According to RPBE//rev-vdW-DF2, an adlayer of Cp on Ni/Si-terminated NiSi(010) (axes b < a < c) (1.73 nm² cell) (remark: not checked against measurements; a forced packing, past saturation) has a mean reaction energy per adsorbate for forming the adlayer from CH₄(g) and H₂(g), at 5.2 nm⁻² of 7.62 eV.

According to LAK on r2SCAN geometries, a Ga atom (bonded to 4 O; 3.87 Å from the defect) at an O vacancy holding two H (charge +2; as one H on metal and a hydroxyl; the missing O was bonded to 1 In, 1 Ga and 2 Zn; nearest metals Ga at 1.8 Å, In at 2.1 Å, Zn at 2.4 Å, Zn at 2.5 Å and In at 3.5 Å) in amorphous InGaZnO4 (cooled at 270 K/ps) (remark: such values missed their lab check; a learned potential made the glass) has a ⁷¹Ga C_Q of 10.6 MHz.

According to optB88-vdW//r2SCAN+rVV10, the reaction HfCp2Me2 → Hf(C5H5)2Me* + Me* (HfCp2Me2 = bis(cyclopentadienyl)dimethylhafnium) on bare W(110) surface (1.13 nm² cell) (remark: r2SCAN+rVV10 missed its lab check on barriers; the adsorbed molecule has a nearly broken bond) has an activation energy Ea referenced to the adsorbed state of 1.80 eV.

At the rev-vdW-DF2 level, an ordered monolayer of the carboxylic acid C19H38O2 (R-COOH → RCOO* + H*, R = octadecyl, H* on a surface anion) on clean anatase TiO₂(101) surface (2.58 molecules per nm², 1 per cell) (remark: not checked against measurements) shows a ΔE_rxn per molecule (vs uncoated surface + gas, negative if favourable) of -2.68 eV and a grafting energy per unit area from the vapour onto the ungrafted surface (negative = favourable) of -6.9 eV/nm².